Computed values

Al2Co [No. 139] was studied in DFT (PBE), where its frequency of the lowest Γ-point optical mode (negative values denote imaginary frequencies) equals 225.4 cm-1.
Al2PAs [P3m1] was studied in DFT (PBE), where its frequency of the lowest Γ-point optical mode (negative values denote imaginary frequencies) equals 62.60 cm-1, its one-third of the trace of the high-frequency dielectric tensor equals 8.819 and its n∞ (orientational average) equals 2.970.